formula; space group; case; functional; remark; result
dissociation of adsorbed cyclo[C(CH2CH3)CH2CH2CH2CH2CH] into cyclo[C(CH2CH3)CH2CH2CH2CHCH]* and H* on Mo(110); -; -; RPBE//rev-vdW-DF2; -; E_TS − E(gas-phase reactant) 0.52 eV
[NbO(OH)3(H2O)2](aq) + C2H8O7P2 ⇌ [NbO(C2H6O7P2)(OH)(H2O)2](aq) + 2 H2O; -; ligand, in any protonation state: 1-hydroxyethane-1,1-diphosphonate; LC-ωPBE-D3(BJ)/SMD//B3LYP-D4 with no outer waters; not checked against measurements, and ωB97M-V/SMD's mean absolute error on binding constants is 8.1 log units; log_10 K (25 °C) 15.6
cubic indium(III) oxide; -; V_In-Mg_In, charge 0, spin 1, on the In site with 6 O at a mean 2.18 Å and the In site with 6 O at a mean 2.19 Å, about C1 symmetry, nucleus: In with 5 O at 2.08 to 2.18 Å, 3.62 Å from the atom with the most spin; DD-PBE0 on HSE06 geometries; -; "C_Q(¹¹⁵In) 347 MHz; integrated spin magnetization in the atom's Voronoi volume 0.002 electrons"
4H-silicon carbide; P6_3mc, no. 186; point defect Mo_Si, 1×10²⁰ cm⁻³ defects of charge +2 on quasi-cubic Si sites of the 4H lattice, ignoring scattering by free carriers; HSE06 (partly with r²SCAN force constants) + T-matrix and Boltzmann transport; "the same calculation in r2SCAN missed its lab check on dopants that give free carriers; the defect's scattering is probably a little low; from a small supercell, whose images affect the defect strongly"; "lattice thermal conductivity perpendicular to the c axis at 300 K 183 W m⁻¹ K⁻¹; κ_L ∥ c at 300 K 158 W m⁻¹ K⁻¹"
an O vacancy near the interface of SiO2 on Si(001); -; 0.6 Å into the amorphous SiO2 from interface 2, at a site bonded to 2 Si; r²SCAN; "one site in one model; one charge is only metastable; the same calculation in HSE06 missed its lab check"; "Fermi energy relative to the Si VBM at which charge states +2 and +1 are equally stable -0.56 eV; Fermi energy relative to the Si VBM at which charge states +2 and 0 are equally stable -1.20 eV; Fermi energy relative to the Si VBM at which charge states +1 and 0 are equally stable -1.84 eV"
InGaZnO4; P2/m; Al on Zn's site next to interstitial F, with its cations ordered, in its lowest form at each charge; HSE06; not checked against measurements; "Ω_rel at q = 0 4.7 Å^3; slope of the defect formation energy versus biaxial strain in the (001) plane (tensile positive) for charge state 0 -210 meV/%; formation energy change per unit tensile strain under [100] uniaxial stress, defect charge 0 -61 meV/%"
SiO2(101) (α-cristobalite, 4.9 single silanols/nm²); -; band of the antisymmetric Ga-C stretch of CH3 bonded to Ga (one mode per cell) at the reacting site after the step O-H* + GaMe3 → O-GaMe2* + CH4, in-plane cell area of 1.6 nm²; r²SCAN+rVV10; the product may have lower forms; "avg. bond length (stretching bonds) 1.947 Å; longitudinal Cartesian force constant between the bonded atoms 12.8 eV/Å²"
the gas-phase reaction LaCl3(SMe2) → LaCl3 + Me2S; -; -; a collision-limit estimate on r²SCAN-D4//PBE0-D3(BJ); not checked against measurements; "log10 of the upper limit to the high-pressure-limit rate constant (s⁻¹) at 200 °C 7.2; log10 of the upper limit to the high-pressure-limit rate constant (s⁻¹) at 300 °C 9.1; log10 of the upper limit to the high-pressure-limit rate constant (s⁻¹) at 400 °C 10.5"
Ge–N bond breaking by acid (H3O⁺) hydrolysis at an oxidized germanium nitride surface in water (cluster model: Ge(OH)3-NH2); -; 3 added explicit waters, c(etchant) = 1 mol/L, along the associative path; ωB97M-V/SMD//B3LYP-D4; this method missed its lab check; "relative Gibbs energy of the pre-reactive complex (25 °C, separated reactants as zero) -8.6 kJ/mol; first transition-state free energy referenced to the reactants at infinite separation (germanium–oxygen bond formation, 25 °C) -1.7 kJ/mol; free-energy difference at 25 °C (first intermediate, an adduct, minus separated reactants) -26.1 kJ/mol; relative free energy at 25 °C of the adduct formed as the second intermediate, with the sum of the isolated reactants set to zero -3.3 kJ/mol; relative Gibbs energy of TS3 (Ge-N scission, 25 °C, separated reactants = 0) 22.1 kJ/mol; G(product complex) − G(separated reactants) at 25 °C -46.8 kJ/mol"
splitting of surface-bound Ta(NH)F into surface-bound TaF and NH on the nitrogen-terminated (10-11) face of the epsilon phase of TaN; -; -; rev-vdW-DF2; the saddle has no imaginary mode on a rigid slab; "Ta–N distance in the transition state, breaking bond 3.18 Å; net adsorbate charge at the transition state from Bader analysis -0.28 e; ZPE correction to E_a,fwd -0.02 eV"
gas-phase dissociative electron attachment e⁻ + n-C3F7I → CF2ICF2 + CF3⁻; -; parent molecule: heptafluoro-1-iodopropane; PBE0-D3(BJ)//ωB97X-D3(BJ); not checked against measurements; minimum energy thermochemically required for the reaction at 0 K 2.06 eV
the reaction CH3CH2CHC* → CH3CHCHC* + H* on Si-terminated C54-TiSi2(111); -; -; r²SCAN+rVV10//rev-vdW-DF2; the same calculation in rev-vdW-DF2 missed its lab check; reaction barrier measured from the adsorbed reactant 1.08 eV
bare Ru(0001); -; "reaction C4H9S* → C4H9* + S* at a full inhibitor layer of butanethiol (bound by BuSH → C4H9S* + ½ H2; 5.7 per nm²), 1.57 nm² cell"; transition-state theory on r²SCAN+rVV10; "this method missed its lab check on layers' densities and losses; the loss may only thin the layer; the product can fall back, so it assumes a further step that takes 1 s; the products may lie far above their lowest places"; "log10(r_net / s⁻¹) per site at 150 °C, competing reactions neglected -3.6; log10(r_net / s⁻¹) per site at 250 °C, competing reactions neglected -2.9; log10(r_net / s⁻¹) per site at 350 °C, competing reactions neglected -2.4; log10(r_net / s⁻¹) per site at 450 °C, competing reactions neglected -2.1"
β-Si3N4(0001) with 6.0 × 10^14 cm⁻² NH2 and 6.0 × 10^14 cm⁻² NH; -; etch step (*N)2(*NH)Si(NH2) + HF(g) + NH3(g) → (*N)2SiF(NH2)···*NH2 + NH3(g) (HF adding across the Si-N back bond (to *NH), with NH3 as the proton's relay), surface area of 1.50 nm² per cell; transition-state theory on rev-vdW-DF2//r²SCAN+rVV10; "r2SCAN+rVV10 missed its lab check on barriers; a lower path may exist"; "log10 of the rate coefficient in s⁻¹ for crossing the activation barrier from the adsorbed state, 25 °C -12.6; log10 of the rate coefficient in s⁻¹ for crossing the activation barrier from the adsorbed state, 250 °C -2.3; log10 of the rate coefficient in s⁻¹ for crossing the activation barrier from the adsorbed state, 600 °C 3.1"
amorphous In-Ga oxide (In:Ga = 3:1); -; "In atom (bonded to 5 O; to 6 O without the defect; 2.64 Å from the defect) at interstitial H (charge -1; as a hydroxyl; nearest metals In at 2.6 Å, In at 2.6 Å, In at 2.7 Å, Ga at 2.8 Å and Ga at 2.9 Å)"; HSE06 on r²SCAN geometries; "such values missed their lab check, which had only other elements; a learned potential made the glass; it may ionize in a larger cell; metals trap two of the electrons, and in HSE06 such forms are almost never as stable as charge +1"; ¹¹⁵In nuclear quadrupole coupling constant (C_Q) 128 MHz
SiH2F adsorbed on Rh(111); -; -; RPBE//rev-vdW-DF2; "the same calculation in rev-vdW-DF2 missed its lab check; some starts fell apart, so it may be short-lived"; reaction energy to form it from the gases HF, SiH4 and H2 -1.51 eV
(2×1)-reconstructed Si(100) surface with each dimer atom capped by a single Cl; -; "etch step (*Si)2SiCl2 + HF(g) → (*Si)SiCl2F + *SiH (HF breaking the Si-Si back bond; once the site has reacted with 1 Cl2), simulation cell of 1.18 nm²"; r²SCAN+rVV10; includes the strain of a crowded layer; "Si-F distance at the transition state (a bond that the reaction forms) 1.93 Å; Si-H distance at the transition state (a bond that the reaction forms) 2.08 Å; fluorine–hydrogen separation in the transition state for the bond that breaks 1.02 Å; TS bond distance of the Si–Si bond cleaved in the reaction 3.06 Å; ν_imag(TS) (lower bound) 374 1/cm"
S/Al(111) with 3.6 S atoms nm⁻² adsorbed on the originally clean surface; -; reaction S(g) → S(surface), surface area of 0.83 nm² per cell; RPBE//r²SCAN+rVV10; r2SCAN+rVV10 missed its lab check; mean energy change of the reaction on going from zero to this coverage -4.54 eV
monoclinic HfO2 (P21/c); -; coherent with the (111) plane of the polar phase at -2% biaxial strain, in its own most stable orientation; r²SCAN+rVV10; "not checked against measurements; the monoclinic phase is strongly distorted"; "shortest lattice parameter of the pseudocubic cell 5.016 Å; intermediate axis length of the pseudocubic unit cell 5.140 Å; longest pseudocubic lattice parameter 5.342 Å"
isolated neutral O–Pb atom pair; -; lowest electronic state found, unrestricted calculation; scalar-relativistic PBE0; unlike r2SCAN's; number of excess majority-spin electrons at a distance of 1.1 Å 0.00
thermal ALD of Al3Ta on Al-terminated Al3Ta(110) from TaCp(CO)4, then Al(CH3CH(CH2)CH3)3; -; doses: 10 Pa for 2 s then 100 Pa for 10 s, with 5 s purges; a mean-field microkinetic model on RPBE//rev-vdW-DF2 (worse than guessing on published processes); "this model missed its lab check; the model has no sink for the precursor's carbon, so any that stays limits growth; saturation is unsure, as dense layers rebuild the surface; no growth of Al3Ta; that may be false, as this functional puts deposition too far uphill"; "net Al growth per cycle at 400 °C 0.00 atoms/nm²; net Ta growth per cycle at 400 °C 0.00 atoms/nm²"
unsupported (001) nanosheet comprising 6 cationic layers of orthorhombic Pca21-ZrO2; -; 27 Å² surface cell with NH occupying 2 of the O sites on each side, polar along [001], faces identified by polarization as cut; r²SCAN+rVV10; "not checked against measurements; the film left that phase as it relaxed, and what it became depends on the search; sensitive to the arrangement of H; the k-mesh can miss a band edge"; "ionization potential of the positively poled surface 5.53 eV; ionization potential (IP) of the negative polar face 5.53 eV; χ (P⁺ surface) 2.17 eV; electron affinity of the negative polar surface 2.16 eV; theoretical band gap E_g (counting any surface states) 3.37 eV"
gas-phase dissociative electron attachment e⁻ + NbCl4(SMe) → NbCl4⁻ + SMe; -; -; ωB97M-V//ωB97X-D3(BJ); "not checked against measurements; far from the other functionals"; minimum energy thermochemically required for the reaction at 0 K -0.81 eV
CH3CH* → CH3C* + H* on Al/Rh-terminated RhAl(110); -; -; rev-vdW-DF2; this method missed its lab check; reaction barrier measured from the adsorbed reactant 0.55 eV